| crystal | space group | case | method | remark | result |
|---|---|---|---|---|---|
| Cu3Se2 | Cmm2 | substitutional phosphorus impurity at the selenium site (8-fold site), 1 in 12 | DFT (LDA) | - | DOS within ~0.4 eV of EF 0.471 states/eV per atom |
| CaPbB4C4 | I422 | (100) surface, 5.4 Å film | HSE06@PBE | - | calculated smallest valence-to-conduction band gap at the same k-point 1.231 eV |
| strontium magnesium tungstate (Sr2MgWO6) | I4/m | - | DFT-PBEsol | - | formation energy from the elements -2.87 eV atom⁻¹ |
| sodium iodide (NaI) | I4/mmm | under -1.2% of biaxial strain in the (001) plane | DFT-PBEsol | - | lattice parameter along the a axis 4.466 Å; length of lattice vector c 6.436 Å |
| AgTiGe | - | (10-10) film, about 12 Å thick (on the ordered crystal's own axes), with Tl for the outermost Ag | DFT-PBEsol | - | work function Φ 3.63 eV |
| NiCoHfSi2 | C2/m | (010) surface, 7.4 Å film | WC | doubtful: it includes the strain energy of another functional's geometry | surface energy per unit area 2.76 J/m² |
| PdHfSi | Pnma | (001) surface, 15.0 Å film | DFT-PBEsol | - | work function Φ 3.93 eV |
| Ge3C | P6_3mc | neutral germanium vacancy (next to 1 C), 32-atom cell | GFN1-xTB (tight binding) | - | DOS within ~0.4 eV of EF 0.211 states/eV per atom |